Computed values

r²SCAN predicts that RbNaBiF6 in P-31c, No. 163 has a formation energy of -2.59 eV per atom. r2SCAN with HSE06 band edges predicts that the C_{O} defect in BiBO3 in P21/c, No. 14 (4e position (0.43, 0.61, 0.33), grown under conditions most conducive to this defect) has a formation energy with Fermi level at valence band top (charge +3) of 0.25 eV. r2SCAN with spin–orbit coupling predicts that SrSn3Se4 in Pm, No. 6 (remark: The undoped crystal's own electrons and holes change the coefficient by 10 μV/K or more up to 10¹⁸ per cm³ at 900 K, and the second set's often at heavier doping and lower temperature too. Those values hang on the gap, and on giving electrons and holes the same relaxation time. r2SCAN usually makes a gap too narrow. HSE06 gives these bands a gap of 0.83 eV) has a undoped carriers of each sign (300 K) of 9.9e+12 per cm³. GW (G0W0@HSE06) gives BaSrAg2As2 in P-3m1, No. 164 a calculated least direct gap of 0.77 eV, a calculated band gap with spin-orbit coupling of 0.72 eV and a calculated least direct gap with spin-orbit coupling of 0.72 eV. r2SCAN with spin–orbit coupling gives HfCo7 in P4/mmm an orbital moments (spins along c, Hf) of -0.030 μB and an orbital moments (spins along a, Hf) of -0.027 μB. HSE gives the Ti_{i} defect in amorphous Ge33.33O66.67 (at.%) (site average) (remark: this method missed its lab check; a learned potential made the glass; only 1 of 6 sites gave a value) a vertical level above valence band (charge +2 to +1) of 4.37 eV, a vertical level below conduction band (charge +2 to +1) of 0.83 eV, a vertical level above valence band (charge +1 to +2) of 1.78 eV and a vertical level below conduction band (charge +1 to +2) of 3.41 eV. r2SCAN with spin–orbit coupling gives Fe2RhPt8 in C2/m, No. 12 a magnetic anisotropy constant of 4.21 MJ/m³, a magnetic anisotropy energy of 2.1 meV per magnetic atom, a magnetic anisotropy field of 14 T, a magnetic hardness parameter of 3.15 and a bound on the energy product of 106 kJ/m³. r2SCAN with spin–orbit coupling gives TiVI6 in P-31m, No. 162 a magnetic anisotropy constant of -0.017 MJ/m³ and a magnetic anisotropy energy of -0.030 meV per magnetic atom. r²SCAN gives the 193Ir Mössbauer spectrum of YNiIrSi2 in I-4m2, No. 119 a quadrupole splitting (Ir) of -1.70 mm/s, a field gradient Vzz (Ir) of -11.0 ×10²¹ V/m² and a field gradient's asymmetry (Ir) of 0.00. r²SCAN gives RbIn(SeO4)2 in R-3, No. 148 (temp. 300 K) a lattice thermal conductivity (a) of 1.6 W/(m K) and a lattice thermal conductivity (b) of 1.6 W/(m K). r²SCAN predicts that the 197Au Mössbauer spectrum of PdAuF6 in P-1 has a quadrupole splitting (Au) of -3.22 mm/s, a field gradient Vzz (Au) of -30.2 ×10²¹ V/m² and a field gradient's asymmetry (Au) of 0.18. r²SCAN gives the 193Ir Mössbauer spectrum of Nb2IrPd2 in Immm, No. 71 a quadrupole splitting (Ir) of 1.62 mm/s, a field gradient Vzz (Ir) of 9.22 ×10²¹ V/m² and a field gradient's asymmetry (Ir) of 0.94.